Calculated properties

VTi2ScMg2N6 (P3m1), double counting: following, bands: pbesol, kelvin: 600 | PBEsol+DMFT at 600 K, paramagnetic | DMFT gap in the paramagnetic phase 0.0 eV | DMFT mass enhancement 1/Z 1.34 | DMFT Sommerfeld coefficient Cel/T per formula unit 9.4 mJ/(mol K²) | DMFT long-time local moment along one axis in the paramagnetic state, maximum over sites 0.43 Bohr magnetons | max. local √⟨m_z²⟩ (DMFT) 1.73 Bohr magnetons
intermetallic Y6Fe2Ga (Immm), double counting: fixed, bands: r2scan, kelvin: 600 | r2SCAN+DMFT at 600 K with a fixed double counting, paramagnetic | DMFT gap in the paramagnetic phase 0.0 eV | DMFT mass enhancement 1/Z 1.35 | DMFT Sommerfeld coefficient Cel/T per formula unit 35.7 mJ/(mol K²) | DMFT long-time local moment along one axis in the paramagnetic state, maximum over sites 0.73 Bohr magnetons | max. local √⟨m_z²⟩ (DMFT) 1.93 Bohr magnetons
intermetallic Li2Co2Rh2Ga5 (Cmcm), double counting: fixed, bands: r2scan, kelvin: 600 | r2SCAN+DMFT at 600 K with a fixed double counting, paramagnetic | DMFT gap in the paramagnetic phase 0.0 eV | DMFT long-time local moment along one axis in the paramagnetic state, maximum over sites 0.63 Bohr magnetons | max. local √⟨m_z²⟩ (DMFT) 1.53 Bohr magnetons
Fe7AlN2 (iron aluminum nitride) (Fm-3m), double counting: fixed, bands: r2scan, kelvin: 600 | r2SCAN+DMFT at 600 K with a fixed double counting, paramagnetic | DMFT gap in the paramagnetic phase 0.0 eV | DMFT long-time local moment along one axis in the paramagnetic state, maximum over sites 2.61 Bohr magnetons | max. local √⟨m_z²⟩ (DMFT) 2.84 Bohr magnetons
Co3NiSi8 (cobalt nickel silicide) (Pm-3m) | r2SCAN+DMFT at 600 K with a fixed double counting, paramagnetic | DMFT gap in the paramagnetic phase 0.0 eV | DMFT mass enhancement 1/Z 1.07 | DMFT Sommerfeld coefficient Cel/T per formula unit 8.4 mJ/(mol K²) | max. local √⟨m_z²⟩ (DMFT) 1.23 Bohr magnetons | DMFT long-time local moment along one axis in the paramagnetic state, maximum over sites 0.03 Bohr magnetons
intermetallic Co2NiAl2 (I4mm), double counting: fixed, bands: pbesol, kelvin: 600 | PBEsol+DMFT at 600 K with a fixed double counting, paramagnetic | DMFT gap in the paramagnetic phase 0.0 eV | DMFT mass enhancement 1/Z 1.79 | DMFT Sommerfeld coefficient Cel/T per formula unit 24.4 mJ/(mol K²) | DMFT long-time local moment along one axis in the paramagnetic state, maximum over sites 0.53 Bohr magnetons | max. local √⟨m_z²⟩ (DMFT) 1.45 Bohr magnetons
La2Pd12Si7 (lanthanum palladium silicide) (P-3) | PBEsol+DMFT at 600 K with a fixed double counting, paramagnetic | DMFT gap in the paramagnetic phase 0.0 eV | DMFT mass enhancement 1/Z 1.02 | DMFT Sommerfeld coefficient Cel/T per formula unit 16.3 mJ/(mol K²) | max. local √⟨m_z²⟩ (DMFT) 0.76 Bohr magnetons | DMFT long-time local moment along one axis in the paramagnetic state, maximum over sites 0.02 Bohr magnetons
KPdSb2 (potassium palladium antimonide) (R3m) | r2SCAN+DMFT at 600 K with a fixed double counting, paramagnetic | DMFT gap in the paramagnetic phase 0.0 eV | DMFT mass enhancement 1/Z 1.00 | DMFT Sommerfeld coefficient Cel/T per formula unit 2.4 mJ/(mol K²) | max. local √⟨m_z²⟩ (DMFT) 0.77 Bohr magnetons | DMFT long-time local moment along one axis in the paramagnetic state, maximum over sites 0.00 Bohr magnetons
Cr3Al2Ge (P-3m1), j: 0.55, double counting: fixed, bands: r2scan, kelvin: 600 | r2SCAN+DMFT at 600 K with J = 0.55 eV and a fixed double counting, paramagnetic | DMFT gap in the paramagnetic phase 0.0 eV | DMFT long-time local moment along one axis in the paramagnetic state, maximum over sites 2.11 Bohr magnetons | max. local √⟨m_z²⟩ (DMFT) 2.71 Bohr magnetons
intermetallic ScCoPd2 (P4/mmm), j: 0.44, double counting: fixed, bands: pbesol, kelvin: 600 | PBEsol+DMFT at 600 K with J = 0.44 eV and a fixed double counting, paramagnetic | DMFT gap in the paramagnetic phase 0.0 eV | DMFT mass enhancement 1/Z 1.91 | DMFT Sommerfeld coefficient Cel/T per formula unit 25.8 mJ/(mol K²) | DMFT long-time local moment along one axis in the paramagnetic state, maximum over sites 0.81 Bohr magnetons | max. local √⟨m_z²⟩ (DMFT) 1.47 Bohr magnetons
CoZn (P4/mmm), double counting: fixed, bands: r2scan, kelvin: 600 | r2SCAN+DMFT at 600 K with a fixed double counting, paramagnetic | DMFT gap in the paramagnetic phase 0.0 eV
intermetallic FePd (P21/m), double counting: fixed, bands: pbesol, kelvin: 600 | PBEsol+DMFT at 600 K with a fixed double counting, paramagnetic | DMFT gap in the paramagnetic phase 0.0 eV | DMFT long-time local moment along one axis in the paramagnetic state, maximum over sites 2.82 Bohr magnetons | max. local √⟨m_z²⟩ (DMFT) 2.96 Bohr magnetons